We ran DFT (PBE) on Fe2CoMn in #160 (-1.5% biaxial strain in the (0001) plane, other dimensions held) (remark: doubtful) and found that its density of states within about 0.2 eV of the Fermi level is 1.466 states/eV per atom, its mean Fermi velocity is 2.522 10⁵ m/s, its spin polarisation near the Fermi level is -4.22 %, its largest spin moment on one atom is 1.984 μB, its energy relative to the unstrained cell is 6.509 meV/atom and its mean in-plane stress, positive in tension is -6.546 GPa.
When Li2AgGe in #225 is calculated with DFT (PBEsol), the formation energy is -0.23 eV/atom.